Pt₅S₃Se₆Te (P3m1), biaxial ε_∥ = +0.75%, (0001) plane / r²SCAN+D3(BJ) / (0001) out-of-plane strain: -1.583 %